DFT results

Within rev-vdW-DF2, c-[C(C(CH)(CH3))CHCHC(CH2)CHCH]* → c-[C(C(C)(CH3))CHCHC(CH2)CHCH]* + H* on Ru(10-11) (remark: not checked against measurements) is found to have a reaction energy with each species adsorbed separately of -0.33 eV.
Within optB88-vdW//rev-vdW-DF2, N2H4* → NH2NH* + H* on ethylbenzene-precovered Mo(110) (1.7 molecules/nm²) (1.75 nm² cell, PhEt: ethylbenzene) (remark: not checked against measurements; the search may have missed a lower arrangement of the layer) is found to have a reaction energy with each species adsorbed separately of -1.42 eV.